Computed values

amorphous As29Ag22Ge19Se30 / r2SCAN with HSE06's shift (remark: a learned potential made the glass) / index of refraction at 1550 nm 4.230
a-(Ta2O5)0.562(SiO2)0.312(TiO2)0.125 / r2SCAN meta-GGA (remark: a learned potential made the glass) / static dielectric constant ε0 14.4
a-Ge5As24Se66S5 (at.%) / r2SCAN with HSE06's shift (remark: a learned potential made the glass) / index of refraction at 1550 nm 2.682
Co65Fe18Ta17 metallic glass (at.%) / r2SCAN meta-GGA (remark: a learned potential made the glass) / mass per unit volume 10.71 g/cm^3 / average coordination number 12.6 / avg. bond length 2.601 angstrom / formation energy relative to the pure elements 0.0575 eV/atom
a-Ge21As28Te29Se22 (at.%) / r2SCAN with HSE06's shift (remark: a learned potential made the glass) / index of refraction at 1550 nm 3.483
a-(SnO2)0.476(ZnO)0.275(WO3)0.19(Ga2O3)0.058 / r2SCAN with HSE06's shift (remark: a learned potential made the glass) / computed optical band gap (Tauc) 3.28 eV / index of refraction at 633 nm 2.042
a-Si58C19O7H16 (at.%, ρ = 2.292 g/cm³) / r2SCAN+rVV10 (remark: a learned potential made the glass) / elastic modulus (E) 118 GPa / avg. bond length 2.083 angstrom / formation energy relative to the pure elements -0.126 eV/atom / p -2.0 GPa
a-(Ta2O5)0.59(Y2O3)0.22(La2O3)0.19 / r2SCAN meta-GGA (remark: a learned potential made the glass) / static dielectric constant ε0 20.1
a-Si0.73Al0.27O0.86N0.67 / r2SCAN meta-GGA (remark: a learned potential made the glass) / static dielectric constant ε0 7.45
a-Ge35Te44Se21 (at.%) / r2SCAN with HSE06's shift (remark: a learned potential made the glass; this method failed a lab check: Tauc gap, between like materials) / computed optical band gap (Tauc) 0.638 eV
amorphous Sn45Zn26In18Hf11 oxide / r2SCAN+rVV10 (remark: a learned potential made the glass) / mass per unit volume 6.892 g/cm^3 / elastic modulus (E) 121 GPa / average cation coordination number 5.55 / avg. bond length 2.079 angstrom / formation energy relative to the pure elements -1.97 eV/atom
a-(Al2O3)0.429(HfO2)0.571 / r2SCAN meta-GGA (remark: a learned potential made the glass) / static dielectric constant ε0 12.9
a-(HfO2)0.626(La2O3)0.227(TiO2)0.147 / r2SCAN with HSE06's shift (remark: a learned potential made the glass) / computed optical band gap (Tauc) 4.60 eV / index of refraction at 633 nm 2.087
a-Al2O3–ZrO2–SiO2 (63.9 mol% Al2O3, 19.7 mol% ZrO2, 16.4 mol% SiO2) / r2SCAN+rVV10 (remark: a learned potential made the glass) / mass per unit volume 3.383 g/cm^3 / elastic modulus (E) 140 GPa / average cation coordination number 4.77 / avg. bond length 1.850 angstrom / formation energy relative to the pure elements -3.23 eV/atom
Co67Ta19Si14 metallic glass (at.%) / r2SCAN meta-GGA (remark: a learned potential made the glass) / mass per unit volume 10.65 g/cm^3 / average coordination number 12.4 / avg. bond length 2.585 angstrom / formation energy relative to the pure elements -0.0967 eV/atom
a-(Al2O3)0.439(ZrO2)0.561 / r2SCAN+rVV10 (remark: a learned potential made the glass) / mass per unit volume 4.255 g/cm^3 / elastic modulus (E) 144 GPa / average cation coordination number 5.35 / avg. bond length 1.962 angstrom / formation energy relative to the pure elements -3.41 eV/atom
amorphous Sb48Te52 / r2SCAN+rVV10 (remark: a learned potential made the glass) / mass per unit volume 5.862 g/cm^3 / elastic modulus (E) 21.2 GPa / formation energy relative to the pure elements 0.0250 eV/atom
a-(SiO2)0.624(GeO2)0.301(Li2O)0.075 / r2SCAN meta-GGA (remark: a learned potential made the glass) / static dielectric constant ε0 5.32
amorphous InSnZrOx (In:Sn:Zr = 66:23:11) / r2SCAN with HSE06's shift (remark: a learned potential made the glass) / index of refraction at 633 nm 2.116
a-Ta2O5–ZrO2 (62.6 mol% Ta2O5, 37.4 mol% ZrO2) / r2SCAN+rVV10 (remark: a learned potential made the glass) / mass per unit volume 7.093 g/cm^3 / elastic modulus (E) 94.7 GPa / average cation coordination number 5.78 / avg. bond length 2.000 angstrom / formation energy relative to the pure elements -3.14 eV/atom
a-Mg0.5Si0.5O1.07N0.29 / HSE06 hybrid DFT (remark: a learned potential made the glass) / computed gap with tail states 4.29 eV
a-(HfO2)0.734(Al2O3)0.158(Ta2O5)0.108 / r2SCAN+rVV10 (remark: a learned potential made the glass) / mass per unit volume 8.055 g/cm^3 / elastic modulus (E) 144 GPa / average cation coordination number 5.93 / avg. bond length 2.034 angstrom / formation energy relative to the pure elements -3.47 eV/atom
amorphous Si59B23La18 oxynitride with 49% N / r2SCAN with HSE06's shift (remark: a learned potential made the glass) / index of refraction at 633 nm 1.860
a-HfO2–ZrO2–SiO2 (45 mol% HfO2, 35 mol% ZrO2, 20 mol% SiO2) / r2SCAN+rVV10 (remark: a learned potential made the glass) / mass per unit volume 6.680 g/cm^3 / elastic modulus (E) 117 GPa / average cation coordination number 5.92 / avg. bond length 2.048 angstrom / formation energy relative to the pure elements -3.53 eV/atom
a-Ge20P14Te59S7 (at.%) / r2SCAN with HSE06's shift (remark: a learned potential made the glass; this method failed a lab check: Tauc gap, between like materials) / computed optical band gap (Tauc) 0.624 eV
a-Ge45Te50Se5 (at.%) / r2SCAN with HSE06's shift (remark: a learned potential made the glass) / index of refraction at 1550 nm 4.711
Co62Ni8Si9P21 metallic glass (at.%) / r2SCAN meta-GGA (remark: a learned potential made the glass) / mass per unit volume 7.649 g/cm^3 / average coordination number 11.6 / avg. bond length 2.462 angstrom / formation energy relative to the pure elements -0.219 eV/atom
a-ZrO2-HfO2 (molar ratio 67:33) / r2SCAN meta-GGA (remark: a learned potential made the glass) / static dielectric constant ε0 23.4
amorphous Hf52Sr39Y9 oxynitride with 7% N / r2SCAN meta-GGA (remark: a learned potential made the glass) / static dielectric constant ε0 16.3
Ni56Fe29B15 metallic glass (at.%) / r2SCAN meta-GGA (remark: a learned potential made the glass) / mass per unit volume 8.148 g/cm^3 / average coordination number 12.1 / avg. bond length 2.438 angstrom / formation energy relative to the pure elements -0.0191 eV/atom
a-Ge15Te15S70 (at.%) / r2SCAN with HSE06's shift (remark: a learned potential made the glass) / index of refraction at 1550 nm 2.422
a-Ag19Se81 (at.%) / r2SCAN+rVV10 (remark: a learned potential made the glass) / mass per unit volume 5.335 g/cm^3 / elastic modulus (E) 22.3 GPa / average coordination number 3.06 / avg. bond length 2.553 angstrom / formation energy relative to the pure elements 0.0677 eV/atom